Computed values

trigonal MoSnS4 (P-3m1) was studied in r²SCAN+rVV10, where its mean density of states in a window of roughly ±0.2 eV centred on E_F equals 0.229 states/eV per atom.

Within PBE, a sheet of SnNb2Se6 (on the lattice of SnNb2S6) (remark: doubtful) is found to have a mean density of states in a window of roughly ±0.2 eV centred on E_F of 0.437 states/eV per atom.

Within r²SCAN, trigonal TaWS2Se2 (P3m1) is found to have a mean density of states in a window of roughly ±0.2 eV centred on E_F of 0.410 states/eV per atom.

rhombohedral PbSiGe2 (R3m) was studied in WC, where its mean density of states in a window of roughly ±0.2 eV centred on E_F equals 0.142 states/eV per atom.

cubic perovskite BaMoO3 (Pm-3m) was studied in PBEsol, where its mean density of states in a window of roughly ±0.2 eV centred on E_F equals 0.363 states/eV per atom.

Within PW91, Te (Pmma) is found to have a mean density of states in a window of roughly ±0.2 eV centred on E_F of 0.556 states/eV per atom.

L12 Fe3Ni (Pm-3m) (uniaxially strained by +1% along [001]) was studied in PBEsol, where its mean density of states in a window of roughly ±0.2 eV centred on E_F equals 1.415 states/eV per atom, its average Fermi velocity equals 2.589 10⁵ m/s, its spin polarization near the Fermi level equals 14.78 %, its maximum site-projected spin moment equals 1.842 μB, its strain energy equals 0.386 meV/atom and its σ (uniaxial, tension positive) equals 1.330 GPa.

A sheet of TaSe2 was studied in WC, where its mean density of states in a window of roughly ±0.2 eV centred on E_F equals 0.585 states/eV per atom and its average in-plane Young's modulus of the sheet equals 80.30 N/m.